In4P3Sb in I-42m, no. 121 | LDA | formation energy -0.16 eV/atom
PdV2SrO8 in P-3, no. 147 | SOGGA11 (remark: doubtful: it includes the strain energy of another functional's geometry) | formation energy -1.70 eV/atom
BiYK2Se2S2 in P2/m, no. 10 | PBEsol | formation energy -1.33 eV/atom
mercury indium selenide in P-42m, no. 111 | r2SCAN | formation energy -0.59 eV/atom
SnGe7C2 in I-4m2, no. 119 | vdW-DF3-opt1 | formation energy 0.52 eV/atom
Mg3ZnO4 in Pm | HSE06 | formation energy -2.46 eV/atom
Cu2YSi2 in I4/mmm, no. 139 | HSE06 | formation energy -0.63 eV/atom
La2NaC3O9F in P-6m2, no. 187 | r2SCAN | formation energy -2.57 eV/atom
Cs2AgF3 in Immm | r2SCAN | formation energy -2.23 eV/atom
ZnCd6S2Se5 in R3m, no. 160 | r2SCAN+SOC (remark: doubtful: it includes the strain energy of another functional's geometry) | formation energy -0.78 eV/atom
GaRu2Ti3 in P4/mmm, no. 123 | MS-B86bl | formation energy -0.67 eV/atom
ScTiCo4 in F-43m | AM05 (remark: doubtful: it includes the strain energy of another functional's geometry) | formation energy -0.30 eV/atom
NiSr2I6 in C2/m, no. 12 | LDA (remark: doubtful: it includes the strain energy of another functional's geometry) | formation energy -1.42 eV/atom
Cs2H2S in C2/c, no. 15 | r2SCAN | formation energy -0.76 eV/atom
Ba2LuPO6 in Fm-3m | MACE-MPA-0 (machine-learned potential) | formation energy -2.89 eV/atom
RuHf3N4 in Cmmm, no. 65 | r2SCAN | formation energy -1.29 eV/atom
Al4GaTi5 in P4/mmm, no. 123 | r2SCAN | formation energy -0.47 eV/atom
Ca3SeC3 in P-6m2, no. 187 | r2SCAN | formation energy -0.82 eV/atom
Ti4Mg2CN in P-3m1, no. 164 | HSE06 | formation energy -0.78 eV/atom
WTa4N5 in P-6m2, no. 187 | PBEsol | formation energy -1.11 eV/atom
PtBa3O4 in I4/mmm, no. 139 | PBEsol | formation energy -2.11 eV/atom
AlSc2YN4 in R3m, no. 160 | r2SCAN | formation energy -1.82 eV/atom
chalcopyrite ZnSiAs2 in I-42d | r2SCAN | formation energy -0.28 eV/atom [measured: formation enthalpy = -92.9 kJ/mol]
Ir2MoTi3 in Cmmm, no. 65 | r2SCAN+SOC | formation energy -0.81 eV/atom